{"formula": "intermetallic YMg₄Pd₂", "sg": "P4₂/mnm, #136", "xc": "DFT-r2SCAN", "average volume per atom [A^3/atom]": 20.4}
{"formula": "NiGe(BO3)2", "sg": "R-3", "xc": "r2SCAN+U (on a learned potential's structures, which DFT didn't relax again where its forces were small, with any size correction from that potential's own relaxations)", "3D O vacancy migration barrier [eV]": 1.34}
{"formula": "Rb3NaRu2O8", "sg": "P-3m1", "xc": "DFT-r2SCAN", "largest atomic magnetic moment [μB]": 0.78, "magnetic polarization J [T]": 0.00, "ferromagnetic stabilization energy relative to the lowest competing magnetic order [meV per magnetic atom]": -5}
{"formula": "Fe13Pt3", "sg": "Pm-3m", "xc": "DFT-r2SCAN", "formation energy per atom [eV per atom]": -0.16}
{"formula": "palladium antimonide Pd₂₀Sb₇", "sg": "R3̄, #148", "case": "(011̄2) facet", "xc": "r2SCAN+rVV10", "E_vac − E_F [eV]": 4.84}
{"formula": "intermetallic ScPd₆Sn", "sg": "Fm3̄m, #225", "xc": "DFT-r2SCAN", "average volume per atom [A^3/atom]": 15.8}
{"formula": "lead cadmium chloride PbCd₂Cl₆", "sg": "P3̄1m, #162", "xc": "DFT-HSE06", "theoretical smallest valence-to-conduction band separation at the same k-point [eV]": 4.56}
{"formula": "GaSc₁₆Ge₇Se₃₂", "sg": "P4̄3m, #215", "xc": "DFT-PBEsol", "density [g/cc]": 4.57, "energy above the convex hull of competing phases [meV per atom]": 78, "DOS at the Fermi level [per eV per atom]": 0.12}